DFT results

Formula; Space group; Case; Functional; Ionization energy [eV]
LaCO; C2/m, monoclinic; (010) slab, 4.0 Å thick film; r2SCAN meta-GGA; 5.14